Simulation summary

compound & symmetry & case & method & result \\
\hline
Ru4NiRh3Co6 & Pm, no. 6 & - & r²SCAN & electronic density of states near the Fermi level (within about 0.4 eV) 1.046 states/eV per atom; spin polarization P close to the Fermi level -35.16 %; largest single-site spin moment (m_max) 2.153 μ_B \\
C20H20F6O4PS12 & P-1, no. 2 & +1.5% uniaxial strain along [010], other dimensions held & HSE06+D3(BJ) & electronic density of states near the Fermi level (within about 0.4 eV) 0.059 states/eV per atom \\
NiPtAuZn & P4/mmm, no. 123 & no spin & DFT-LDA & electronic density of states near the Fermi level (within about 0.4 eV) 0.970 states/eV per atom \\
HfZrSe2Te2 & P-3m1, no. 164 & - & SCAN & electronic density of states near the Fermi level (within about 0.4 eV) 0.182 states/eV per atom \\
Hf4CoP & P4/mcc, no. 124 & -1.5% uniaxial strain along [001] & GGA-PBEsol & electronic density of states near the Fermi level (within about 0.4 eV) 0.916 states/eV per atom; tension-positive uniaxial stress -2.808 GPa \\
AuCu2GeTe4 & P1, no. 1 & - & DFT-LDA & electronic density of states near the Fermi level (within about 0.4 eV) 0.429 states/eV per atom \\
TaAlW2Mo2 & I4/mmm, no. 139 & - & GGA-PBEsol & electronic density of states near the Fermi level (within about 0.4 eV) 0.868 states/eV per atom \\
VPd & P4/mmm, no. 123 & on the lattice of VAu & TM & electronic density of states near the Fermi level (within about 0.4 eV) 1.242 states/eV per atom \\
TiMnCo4Pb2 & P4/nmm & - & r²SCAN & electronic density of states near the Fermi level (within about 0.4 eV) 0.433 states/eV per atom; spin polarization P close to the Fermi level 11.52 %; largest single-site spin moment (m_max) 3.609 μ_B \\
La6GeTe3S2 & C2/m & +2.4% uniaxial strain along [010], other dimensions held & HSE12s+SOC & electronic density of states near the Fermi level (within about 0.4 eV) 0.391 states/eV per atom \\
C14 TiCr2 & P63/mmc & -2% biaxial strain in the (0001) plane & GGA-PBEsol & electronic density of states near the Fermi level (within about 0.4 eV) 0.786 states/eV per atom; strain energy Es 11.15 meV atom⁻¹; average in-plane stress (tensile positive) -6.709 GPa \\
NbTaW4CN5 & Pm, no. 6 & - & GGA-PBEsol & electronic density of states near the Fermi level (within about 0.4 eV) 0.358 states/eV per atom \\
Pd8SbP2 & C2/m, no. 12 & - & DFT-LDA & electronic density of states near the Fermi level (within about 0.4 eV) 0.397 states/eV per atom \\
WAs & Cmcm, no. 63 & +3% biaxial strain in the (001) plane, other dimensions held & SCAN & electronic density of states near the Fermi level (within about 0.4 eV) 0.545 states/eV per atom \\
Mg2Ge3ZnS6 & P2/m, no. 10 & at 6 GPa & DFT-LDA & electronic density of states near the Fermi level (within about 0.4 eV) 0.065 states/eV per atom \\
Ta7Ag6 & R-3m & - & r²SCAN & electronic density of states near the Fermi level (within about 0.4 eV) 0.780 states/eV per atom \\